Relaxed structures from a DFT study of the aqueous cleavage of the Ge-O bond of Ge(OH)3-OGe(OH)3 (a cluster model of GeO2) by OH⁻; 1 further explicit water

They can include metastable forms and fragments. Learned potentials proposed many of the starting structures.

The reactants' complex (2 Ge, 9 H and 9 O atoms, charge -1, singlet), relaxed in B3LYP-D4 in a continuum of water:
20
pbc="F F F"
O 0.564 0.139 -1.662
Ge 0.693 -1.369 -0.848
O 2.381 -1.954 -0.632
O -0.148 -2.769 -1.59
O -0.062 -1.385 0.783
Ge -0.702 -0.06 1.774
O -2.201 0.597 1.108
O 0.541 1.16 2.099
O -1.226 -0.726 3.335
O 1.546 2.103 -0.216
O -1.809 1.24 -1.473
H 1.184 1.374 -0.814
H 2.992 -1.216 -0.475
H 0.149 -2.93 -2.5
H -2.104 0.843 0.144
H 0.922 1.544 1.258
H -0.485 -1.064 3.863
H 1.084 2.91 -0.488
H -0.909 0.794 -1.598
H -2.412 0.77 -2.068

The products' complex (2 Ge, 9 H and 9 O atoms, charge -1, singlet), relaxed in B3LYP-D4 in a continuum of water:
20
pbc="F F F"
O 0.218 2.215 -1.218
Ge 1.726 1.284 -1.126
O 1.574 -0.307 -1.906
O 2.883 2.264 -2.044
O 2.257 1.114 0.558
Ge -1.228 -0.833 0.766
O -1.918 -1.65 2.244
O -0.24 -1.751 -0.478
O -1.475 0.97 0.537
O 0.379 -0.391 1.678
O -2.779 -1.263 -0.207
H 1.574 0.554 1.039
H 0.931 -0.873 -1.4
H 3.749 1.836 -2.138
H -1.319 -1.522 2.997
H -0.842 -2.181 -1.106
H -2.336 1.101 0.11
H 0.848 -1.201 1.929
H -0.436 1.816 -0.585
H -3.566 -1.18 0.351

An intermediate (2 Ge, 9 H and 9 O atoms, charge -1, singlet), relaxed in B3LYP-D4 in a continuum of water:
20
pbc="F F F"
O -2.677 -1.317 1.996
Ge -1.7 -0.86 0.571
O -1.666 -2.402 -0.301
O -2.569 0.38 -0.381
O -0.12 -0.271 1.033
Ge 0.955 1.117 0.309
O 1.983 2.544 -0.354
O 1.91 1.113 1.857
O -0.547 2.133 0.053
O 1.47 -0.007 -1.042
O 0.501 -2.353 -1.935
H -2.907 -0.549 2.543
H -0.891 -2.44 -0.924
H -1.994 1.184 -0.368
H 2.924 2.405 -0.17
H 1.555 0.42 2.435
H -0.313 2.972 -0.374
H 2.052 0.467 -1.657
H 1.142 -3.036 -1.685
H 0.893 -1.5 -1.608
